DFT results

formula  symmetry  system  method  remark  result
ZnInGaO<sub>4</sub>  R3m  P at the In position  HSE06 hybrid DFT  further charges may be stable  (+2/+1) thermodynamic transition level above the valence band edge 2.92 eV; (+2/+1) thermodynamic transition level below the conduction band edge 0.11 eV; (+1/0) thermodynamic transition level above the valence band edge 3.00 eV; (+1/0) thermodynamic transition level below the conduction band edge 0.03 eV
Pb<sub>2</sub>SeBr<sub>2</sub>  R-3m  -  r²SCAN+rVV10  -  calculated minimum direct band gap with spin-orbit coupling 1.18 eV
Ta<sub>6</sub>SnSb  Pm-3  (100) face, outermost layer Ta, subsurface Ta<sub>2</sub>Sn  r2SCAN meta-GGA  -  work function Φ 3.63 eV
SiSeS  C2/m  F at the S position, under the most favorable growth conditions for the defect  r²SCAN+rVV10 with HSE06 band edges  -  formation energy with the Fermi level at midgap 1.73 eV
Sc<sub>2</sub>TeSe<sub>2</sub>  Immm  Pr at the Sc position, under the most favorable growth conditions for the defect  r²SCAN+rVV10 with HSE06 band edges  -  formation energy (charge 0, Fermi level at VBM) 0.83 eV
PuSn<sub>2</sub>  I4<sub>1</sub>/amd  (001) face, outermost layer Sn, subsurface Pu  r2SCAN meta-GGA  -  tensile surface stress τ averaged over in-plane directions 0.2 N/m
Ca<sub>3</sub>NiMnO<sub>6</sub>  R-3c  -  r²SCAN+U  -  NN Mn–O separation 1.90 Å; NN Ni–O separation 2.13 Å; NN Ca–O separation 2.35 Å
FeSnF4  P-1  (001) surface, ending in Sn over 2 F, from the bulk band edges  r²SCAN+U  -  electron affinity 2.48 eV
B2 FeRh  -  isolated Si impurity  r2SCAN meta-GGA  it replaces Fe; with a chemical potential of -0.46 eV for the replaced atom  solution energy relative to the elemental solute -1.83 eV
GaAl<sub>3</sub>N<sub>4</sub>  Cm  N-on-Al antisite defect, 2a position with (x, y, z) = (0.5, 0, 0.5)  r²SCAN with HSE06 band edges  further charges may be stable  (-1/-2) thermodynamic transition level above the valence band edge 3.48 eV; (-1/-2) thermodynamic transition level below the conduction band edge 1.41 eV; (-2/-3) thermodynamic transition level above the valence band edge 3.96 eV; (-2/-3) thermodynamic transition level below the conduction band edge 0.93 eV
SrMgF<sub>4</sub>  Cmcm  (100) face, outermost layer SrMgF<sub>4</sub>, subsurface SrMgF<sub>4</sub>  r2SCAN meta-GGA  -  outward relaxation of surface Mg atoms relative to the slab center -0.15 Å; outward relaxation of surface Sr atoms relative to the slab center -0.11 Å
Mg<sub>3</sub>MoN<sub>4</sub>  Pmn2<sub>1</sub>  N self-interstitial, atomic chemical potentials pinned by the products of host decomposition  r²SCAN with HSE06 band edges  further charges may be stable  formation energy with the Fermi level at midgap 3.70 eV
2H-SnS<sub>2</sub>  P-3m1  Fe at the Sn position  r²SCAN+rVV10 with HSE06 band edges  further charges may be stable  (+4/0) thermodynamic transition level above the valence band edge 0.67 eV; (+4/0) thermodynamic transition level below the conduction band edge 1.65 eV; (0/-1) thermodynamic transition level above the valence band edge 1.43 eV; (0/-1) thermodynamic transition level below the conduction band edge 0.89 eV
Sr<sub>2</sub>InAlS<sub>5</sub>  Cmc2<sub>1</sub>  (010) face, outermost layer half a plane of S, subsurface S, from the bulk band edges  HSE06 hybrid DFT  -  E<sub>vac</sub> − E<sub>VBM</sub> 7.16 eV
Sc<sub>3</sub>In<sub>2</sub>Ga  P4/mmm  (110) face, outermost layer Sc<sub>3</sub>In<sub>2</sub>Ga, subsurface Sc<sub>3</sub>In<sub>2</sub>Ga  r2SCAN meta-GGA  -  specific surface energy 1.10 J/m2
SrY<sub>2</sub>Si<sub>3</sub>O<sub>10</sub>  P-1  Y-on-Sr antisite defect  DD-RSH-CAM  -  (-2/-3) thermodynamic transition level above the valence band edge 8.50 eV; (-2/-3) thermodynamic transition level below the conduction band edge 0.36 eV